## Li₂Cu₂O(SO₄)₂ (P4₂, no. 77)
r²SCAN results
m*h,∥c: 3.9 m0

## Pr2CuO4 (Cmce)
r²SCAN results
m*h,∥c: 0.61 m0
hole effective mass along the a axis: 5.4 m0
hole effective mass along the b axis: 8.1 m0

## Li6Br5Cl (C2/m)
r²SCAN results
hole effective mass at 12° from the a* axis: 1.1 m0
hole effective mass along the b axis: 2.1 m0
effective mass of holes at 12° to the c-axis: 2.4 m0

## ZnAlON (Pca21)
r²SCAN results
hole effective mass along the a axis: 1.3 m0
m*h,∥c: 1.5 m0
hole effective mass along the b axis: 42 m0

## CdSb₂ (Pna2₁, no. 33)
r2SCAN+rVV10 results
hole effective mass along the a axis: 0.39 m0
m*h,∥c: 0.50 m0
hole effective mass along the b axis: 0.82 m0

## K₂AlCl₄F (P4/mmm, no. 123)
r2SCAN+rVV10 results
in-plane (ab) hole effective mass: 1.2 m0
m*h,∥c: 6.6 m0

## SrTi(BO₃)₂ (R3̄, no. 148)
r²SCAN results
in-plane (ab) hole effective mass: 1.9 m0
m*h,∥c: 4.7 m0

## Na2SrNpCl8 (P2/m)
r2SCAN+rVV10 results
mh* at 11° from [101]: 3.2 m0
mh* at 9° from [101̄]: 18 m0
hole effective mass along the b axis: 39 m0

## PdNpBr₆ (C2/m, no. 12)
r2SCAN+rVV10 results
hole effective mass at 7° from the a* axis: 1.4 m0
effective mass of holes at 7° to the c-axis: 6.3 m0
hole effective mass along the b axis: 19 m0

## CsPuBr₂Cl₆ (P1̄, no. 2)
r2SCAN+rVV10 results
mh* at 18° from [11̄1]: 2.7 m0
mh* at 29° from [11̄1̄]: 7.3 m0
mh* at 15° from [110]: 20 m0

## PtSe₂ (R3̄m, no. 166)
r2SCAN+rVV10 results
in-plane (ab) hole effective mass: 1.4 m0
m*h,∥c: 0.41 m0

## CsTmMnCl6 (P312)
r2SCAN+U+rVV10 results
in-plane (ab) hole effective mass: 9.7 m0
m*h,∥c: 19 m0